formula	case	theory	remark	calculated change in Eg with doping (host-like valence edge to host-like conduction edge) [eV]
Si-substituted cubic BN (F-43m) ([Si] = 5.3×10²¹ cm⁻³, 6.25% of B sites)	periodic array of neutral dopants, at the undoped r2SCAN lattice, no spin-orbit coupling	TASK on r²SCAN geometries	the same calculation in HSE06 missed its lab check	-0.385
F-43m InP host with aluminum incorporated at 3.12% of the indium lattice positions (6.1×10²⁰ cm⁻³)	periodic array of neutral dopants, at the undoped r2SCAN+rVV10 lattice, no spin-orbit coupling	r2SCAN	the same calculation in HSE06 missed its lab check	0.031